DFT results

formula & symmetry & theory & remark & formation energy [eV/atom] \\
\hline
Mo3Al5 & P4/mmm, tetragonal & DFT-PBE & - & -0.12 \\
TaNbP2 & Pmc21 & DFT-PBE & - & -0.25 \\
ordered Hf0.25Zr0.25Ti0.5O2 & P2, monoclinic & DFT-PBEsol & - & -3.34 \\
GeBiSbTe4 & R3m, rhombohedral & DFT-PBEsol & - & -0.02 \\
In2B3Al3N8 & Pm & PET-OMat-S (machine-learned potential) & - & -0.54 \\
ordered NaMnAs0.5Sb0.5 & P4mm, tetragonal & PET-OMat-S (machine-learned potential) & doubtful: it relaxed to a cell whose proportions differ from the given one's by over 8% & -0.20 \\
NiFe & P4mm, tetragonal & DFT-r2SCAN & doubtful: it includes the strain energy of another functional's geometry & -0.07 \\
AuZnH2 & P4/mmm, tetragonal & SCAN & - & 0.53 \\